AsF5 (space group P63/mmc, #194)
functional: evGW0
computed band gap: 11.42 eV

Si2BP (space group I-42d, #122)
functional: HSE06
computed band gap: 0.94 eV

SrMgO2 (space group Pnma, #62)
functional: HSE06
computed band gap: 5.25 eV

Pd7Au3 (space group C2/m)
functional: r2SCAN
computed band gap: 0.00 eV